DFT results

The neutral point defect N_i in rhombohedral GaY8Te4S3 (space group R-3m, #166) (32-atom cell, from the pure elements) was studied in r2SCAN, where its E_form equals -1.06 eV. The point defect As_Te (site 3 of 3) in monoclinic SnAg2Te3 (space group Cc, #9) (1 in 18) was studied in HSE06, where its substitutional energy equals 1.35 eV. NiV2O6 (space group C2/c) was studied in LDA, where its net magnetization equals 0.22 μB/atom. Nb substituting for Te (site 2 of 2) in Ag2Te2O7 (space group Imma) (1 in 8) was studied in r²SCAN+SOC (remark: doubtful: it includes the strain energy of another functional's geometry), where its substitutional energy equals -6.94 eV. Within PBEsol, monoclinic CdAuKS2 (space group P2/c, #13) is found to have a vt (polycrystal) of 1.312 km/s and a ΘD (elastic) of 149.0 K. Within mBEEF, tetragonal Ga3RhSr (space group I4mm, #107) is found to have a density of states within about 0.2 eV of the Fermi energy of 0.510 states/eV per atom. Aluminum-site bismuth (site 4 of 7) in MoAl4 (space group No. 8) (1 of 24 replaced) was studied in vdW-DF2, where its substitutional energy equals 1.72 eV. Within r2SCAN, Na substituting for Nb (5-fold site) in gamma-Nb4N3 (space group I4/mmm) (1 in 20) is found to have a substitutional energy of 1.27 eV. F substituting for O (4-fold site) in Na2SiTeO6 (space group R3) (1 in 24) was studied in HSE06, where its calculated largest energy gap near the Fermi level equals 2.058 eV, its calculated energy separation between the highest filled and lowest empty states equals 1.679 eV, its total spin moment per cell equals 1 Bohr magnetons and its maximum spin magnetic moment on a single atom equals 0.183 Bohr magnetons. Sn substituting for As in In2GaP2As (space group P-3m1) (1 in 4) was studied in HSE06, where its density of states within about 0.4 eV of the Fermi energy equals 0.326 states/eV per atom. a rhombohedral La2CaP(11-20) slab (space group R-3m, #166) (8.0 Å film) was studied in vdW-DF-C09 (remark: doubtful: it includes the strain energy of another functional's geometry), where its surface energy equals 1.02 J m-2. Within LDA, hexagonal IrHfGe (space group P6_3mc, #186) (remark: doubtful: it includes the strain energy of another functional's geometry) is found to have a formation enthalpy of -0.78 eV per atom. Within TM, the neutral point defect v_Zn (next to 8 Sc and 6 Zn) in rhombohedral Zn3Sc4Si (space group R-3m, #166) (32-atom cell) is found to have a density of states within about 0.4 eV of the Fermi energy of 0.752 states/eV per atom. a tetragonal GaIn2Mg5(100) slab (space group I4/mmm, #139) (11.1 Å film) was studied in r2SCAN, where its surface energy equals 0.69 J m-2. Within PBEsol, an orthorhombic Pt3NbTi2(001) slab (space group Imma, #74) (5.9 Å film) is found to have a net magnetization of 0.00 μB/atom. The point defect Al_Pd (site 2 of 2) in alpha-Pd3Nb (1 in 27) was studied in HISS, where its density of states within about 0.4 eV of the Fermi energy equals 0.392 states/eV per atom. Within HSE06, a (110)-oriented slab of HgPt (about 8 Å thick) is found to have a density of states within about 0.2 eV of the Fermi energy of 0.210 states/eV per atom. The (110) surface of Y8FeGa2 (space group C2/m) (9.5 Å film) was studied in HSE03, where its calculated electronic band gap equals 0.00 eV. The point defect B_Se (3-fold site) in rhombohedral Rh6LaSe8 (space group R-3, #148) (1 in 16) was studied in optB88-vdW (remark: doubtful: it includes the strain energy of another functional's geometry), where its substitutional energy equals 1.71 eV. Within PBEsol, AcLaTl2Te4 (space group P2/m) is found to have a volume per atom of 37.2 Å³ per atom. The neutral point defect v_S in hexagonal IrCsS2 (space group P6_3/mmc, #194) (32-atom cell, from the pure elements) was studied in r²SCAN+D3(BJ), where its E_form equals 3.48 eV. monoclinic Co2Cs4Se3SF2 (space group Cm, #8) was studied in PET-OMat-S (machine-learned potential), where its K0 equals 41 GPa. a tetragonal GaAg2BO4(100) slab (space group I-4, #82) (9.7 Å film) was studied in r2SCAN, where its surface energy equals 1.26 J m-2. Within rVV10, S substituting for Te (next to 6 Bi) in SnGeBi2Te5 (space group R3m) (1 in 20) is found to have a substitutional energy of -0.37 eV.